DFT results

compound  system  functional  remark  relative enthalpy at 298 K (vs. separated reactants) [kJ mol⁻¹]
the reactant complex of the gas-phase oxidative addition Cu(acac) + NH3 → CuH(acac)(NH2)  singlet; acac: acetylacetonate  PW6B95-D3(BJ)//ωB97X-D3(BJ)  not checked against measurements  -105.5
product complex of the gas-phase reaction Ru(cyclo[CHCHCHCHN])(EtCp) + Si(NH2)4 → Ru(cyclo[CHCHCHCHN])(NHSi(NH2)3) + EtCpH  singlet; second reactant: a molecular model of an amino group; surface modeled: silicon nitride; EtCpH: 1-ethylcyclopentadiene  ωB97M-V//ωB97X-D3(BJ)  not checked against measurements  153.9
product-side complex on the gas-phase ligand-exchange pathway from Ta(CH3O)5 + SiH2Cl2 to Ta(CH3O)4Cl + SiH2ClOCH3  singlet  r2SCAN-D4//ωB97X-D3(BJ)  not checked against measurements  -114.9
product-side complex on the gas-phase ligand-exchange pathway from RhCl3 + BBr3 to RhBrCl2 + BBr2Cl  singlet  PBE0-D3(BJ)//ωB97X-D3(BJ)  not checked against measurements; a ground state's spin is unsure  -124.2
product complex of the gas-phase ligand exchange Ni(tmeda)Cl2 + AlI3 → Ni(tmeda)ClI + AlClI2  triplet; tmeda: tetramethylethylenediamine  PW6B95-D3(BJ)//ωB97X-D3(BJ)  not checked against measurements  -169.8
the reactant complex of the gas-phase protolysis Ti(CH3)Cl3 + H2O2 → Ti(CH3)(OOH)Cl2 + HCl  singlet  ωB97M-V//ωB97X-D3(BJ)  not checked against measurements  -38.8
reactant complex of the gas-phase oxidative addition Mo(EtCp)2 + CH3CH2I → Mo(C2H5)(EtCp)2I  triplet  PW6B95-D3(BJ)//ωB97X-D3(BJ)  not checked against measurements  -20.6
pre-reactive complex for the oxidative addition reaction MoBr4 + CH3CH2I → Mo(C2H5)Br4I in the gas phase  triplet  PBE0-D3(BJ)//ωB97X-D3(BJ)  not checked against measurements  -36.0
product-side complex on the gas-phase ligand-exchange pathway from WH3Cl2 + AlH3 to WH4Cl + AlH2Cl  doublet  ωB97M-V//ωB97X-D3(BJ)  not checked against measurements; strong spin-orbit coupling is left out  -191.0
entrance complex for the InF2 + GeH3F abstraction channel of the gas-phase InF3 + GeH3 reaction  doublet  PBE0-D3(BJ)//ωB97X-D3(BJ)  not checked against measurements  -53.5
reactant complex of the gas-phase ligand exchange InF3 + Si(CH3)3(N(CH3)2) → In(N(CH3)2)F2 + SiF(CH3)3  singlet  ωB97M-V//ωB97X-D3(BJ)  not checked against measurements  -165.5
reactant complex of the gas-phase abstraction Ni(tmeda)Cl2 + F → Ni(CH3N(CH2)CH2CH2N(CH3)CH3)Cl2 + HF  doublet; tmeda: tetramethylethylenediamine  r2SCAN-D4//ωB97X-D3(BJ)  not checked against measurements; spin-contaminated  -257.2
pre-reaction complex of the gas-phase protolysis WOCl4 + PH3 → WO(PH2)Cl3 + HCl  singlet  r2SCAN-D4//ωB97X-D3(BJ)  not checked against measurements  -38.3
intermediate in the gas-phase formation of In(C2H5)3 and Zn(C2H5)F from In(C2H5)2F and Zn(C2H5)2 via ligand exchange  singlet, with both the old and the new bonds  PW6B95-D3(BJ)//ωB97X-D3(BJ)  not checked against measurements  -76.6
reactant complex of the gas-phase ligand exchange TaCp(CO)4 + Al(CH3)3 → Ta(CH3)(CO)4 + Al(CH3)2Cp  singlet  r2SCAN-D4//ωB97X-D3(BJ)  not checked against measurements  -35.5
pre-reaction complex of the gas-phase ligand exchange MoH3Cl + SiH4 → MoH4 + SiH3Cl  triplet  ωB97M-V//ωB97X-D3(BJ)  not checked against measurements  -56.4
Ir(Me-amd)(CO)2·H2O reactant complex preceding gas-phase oxidative addition to give IrH(Me-amd)(OH)(CO)2  singlet; Me-amd: N,N'-dimethylacetamidinate  r2SCAN-D4//ωB97X-D3(BJ)  not checked against measurements  -26.5
reactant complex of the gas-phase protolysis Ru(Me-amd)2(CO)2 + H2O2 → Ru(Me-amd)(OOH)(CO)2 + HMe-amd  singlet; HMe-amd: N,N'-dimethylacetamidine, Me-amd: N,N'-dimethylacetamidinate  PBE0-D3(BJ)//ωB97X-D3(BJ)  not checked against measurements  -34.8
the reactant complex of the gas-phase ligand exchange Al(C2H5)F2 + Zn(C2H5)2 → Al(C2H5)2F + Zn(C2H5)F  singlet  PW6B95-D3(BJ)//ωB97X-D3(BJ)  not checked against measurements  -75.2
intermediate in the gas-phase formation of Mo(CH3)Br3 and Al(CH3)2Br from MoBr4 and Al(CH3)3 via ligand exchange  triplet, with both the old and the new bonds  ωB97M-V//ωB97X-D3(BJ) (ωB97X-V for some structures)  not checked against measurements  -77.7
product complex of the gas-phase ligand exchange RuF5 + SiH3N(CH3)2 → Ru(N(CH3)2)F4 + SiH3F  quartet  r2SCAN-D4//ωB97X-D3(BJ)  not checked against measurements  -223.1
the reactant complex of the gas-phase abstraction MoCl4 + GeH3 → MoCl3 + GeH3Cl  quartet  r2SCAN-D4//ωB97X-D3(BJ)  not checked against measurements  -43.8
entrance-channel complex of gas-phase protonolysis, MoOCl3 + CH3CH(CH3)OH → MoO(CH3CH(CH3)O)Cl2 + HCl  doublet  PBE0-D3(BJ)//ωB97X-D3(BJ)  not checked against measurements  -106.3
pre-reaction complex of the gas-phase ligand exchange RuH2Cl2 + SiH4 → RuH3Cl + SiH3Cl  triplet  PBE0-D3(BJ)//ωB97X-D3(BJ)  not checked against measurements  -28.7